According to HISS, a Si vacancy near the SiO2/relaxed Si0.75Ge0.25(001) interface (7.9 Å into the Si0.75Ge0.25 from interface 1, at a site bonded to 1 Ge + 3 Si) (remark: one site in one model; one charge is only metastable; the same calculation in HSE06 missed its lab check) has an energy of the +2/+1 transition level relative to the valence-band edge of Si0.75Ge0.25 of -0.20 eV.